1. calcium cobalt rhodium silicide CaCoRhSi2 (I-4m2), spin-orbit: if heavy: r2SCAN meta-GGA lowest principal resistivity ρ_min at room temperature (phonon scattering only) 8.33 μΩ·cm, ratio of the largest to the smallest principal resistivity 1.69, phonon-limited resistivity at 77 K from the Ziman formula (r2SCAN, including any spin-orbit correction) 1.13 μΩ·cm, relative increase in electron-phonon resistivity with temperature at room temperature in r²SCAN (spin-orbit correction included, if any) 0.402 % per K, r2SCAN Drude scattering time τ of electrons at room temperature, including any SOC correction 23.3 fs, unscreened plasma frequency (r2SCAN, spin-orbit corrected where applicable) 4.29 eV
2. SrPdTeO6 (P-31c), temperature: 300: r²SCAN+rVV10 κL along c at room temperature (r2SCAN-BTE) 4.85 W/m-K
3. Hf2ZrN4 (Cmcm), (001) surface: r2SCAN meta-GGA ionization energy 5.45 eV
4. SrLaNiRuO6 (Pc): r²SCAN+U shear modulus of elasticity 71 GPa, elastic modulus (E) 186 GPa